When trigonal YSc3Al2N6 (P3m1, trigonal) (P3m1 atomic arrangement with 17% mixed pairs) is calculated with GGA-PBE, the average volume per atom is 11 Å³ per atom.

When monoclinic MgCdZnO3 (Cm, monoclinic) is calculated with MACE-MPA-0 (machine-learned potential), the G_Hill is 32.68 GPa and the VRH Young's modulus is 88.70 GPa.

We ran PET-OMat-S (machine-learned potential) on MnNiAlSn (F-43m) and found that its lowest optical phonon frequency at Γ (imaginary shown as negative) is 89.92 1/cm.

We ran WC on a 2D sheet of ZrPtS4 and found that its calculated band gap is 0.7 eV.

We ran WC on Cd2Zn3S3Se2 (R3m) and found that its bulk modulus B is 60 GPa.

When rhombohedral CdZn4S5 (R3m, rhombohedral) (under biaxial strain of +2.4% in the (0001) plane) is calculated with PET-OMAD-S (machine-learned potential), the strain energy is 9.567 meV atom⁻¹ and the mean in-plane normal stress in the tension-positive convention is 3.058 GPa.

When rocksalt InN (under biaxial strain of -0.75% in the (001) plane) is calculated with GGA-PBEsol (remark: doubtful: the gap is so narrow that the bands may be crossed or inverted), the calculated direct gap E_g,dir is 0.869 eV. Measurements on unstrained InN (wurtzite, P63mc) find a band gap of 0.7 eV (298 K, approximate).

When orthorhombic TiTaAl2 (Pmmm, orthorhombic) (under 1.5 GPa pressure) is calculated with r2SCAN+rVV10, the calculated band gap is 0.0 eV.